First-principles data

1. IrAl8 (space group I4/mmm): WC average DOS within approximately ±0.2 eV of the Fermi level 0.443 states/eV per atom